crystal & space group & method & result \\
\hline
AuIrLaSn$_{2}$ & P2$_{1}$/m & DFT-r2SCAN & volume-normalised absorption cross-section of a small spherical particle in water over 400–700 nm 20 μm²/μm³; volume-normalised absorption cross-section of a small spherical particle in water over 700–1350 nm 6.8 μm²/μm³ \\
CuRb$_{2}$Se$_{4}$V & Fddd & r²SCAN+rVV10 shifted to the HSE06 gap & calculated energy difference ΔE (absorption onset minus band gap) 0.27 eV; photon energy hν at the 10 per micron onset of direct absorption 2.39 eV; absorption coefficient at 589 nm from direct transitions 0.00 per μm; ideal solar cell efficiency for a 0.5 μm thick absorber with direct absorption only 15.5 % \\
TiMnIr2 & P4/mmm & DFT-r2SCAN & interband ε$_{2}$ at 0.5 eV 36; interband ε$_{2}$ at 0.75 eV 28; interband ε$_{2}$ at 1 eV 29; interband ε$_{2}$ at 1.25 eV 30; interband ε$_{2}$ at 1.5 eV 30; interband ε$_{2}$ at 2 eV 34 \\
CoGaS$_{7}$Sm$_{3}$ & P6$_{3}$ & DFT-r2SCAN & effective mass of electrons 8.90 mₑ \\
CsHgI3 & C2/m & r²SCAN+rVV10 & electric field gradient (EFG) V$_{zz}$ at cesium nuclei 4.14 ×10²¹ V/m²; EFG asymmetry parameter η at the Cs site 0.55; modulus of the cesium nuclear quadrupole coupling e²Qq/h 0.343 MHz; highest nuclear quadrupole resonance frequency of cesium 0.071 MHz \\
Ba$_{2}$S$_{4}$Ti & P2$_{1}$/m & r²SCAN+rVV10 & average volume of barium atoms by Bader partitioning 26.9 Å³; average volume of titanium atoms by Bader partitioning 9.9 Å³; average volume of sulfur atoms by Bader partitioning 32.7 Å³ \\
BRh & P6$_{3}$/mmc & DFT-r2SCAN & electric field gradient (EFG) V$_{zz}$ at rhodium nuclei -12.5 ×10²¹ V/m²; EFG asymmetry parameter η at the Rh site 0.00; electric field gradient (EFG) V$_{zz}$ at boron nuclei 1.10 ×10²¹ V/m²; EFG asymmetry parameter η at the B site 0.00; modulus of the boron nuclear quadrupole coupling e²Qq/h 1.08 MHz; highest nuclear quadrupole resonance frequency of boron 0.540 MHz \\
Al$_{2}$S$_{4}$Zn & I$\bar{4}$2m & DFT-r2SCAN & ratio of bulk to shear moduli (K/G) 1.70; longitudinal sound velocity 5.79 km/s; shear wave velocity 3.33 km/s; Debye-averaged speed of sound 3.69 km/s; θ$_{D}$ 401 K; κ$_{L}$,min 0.92 W/(m K) \\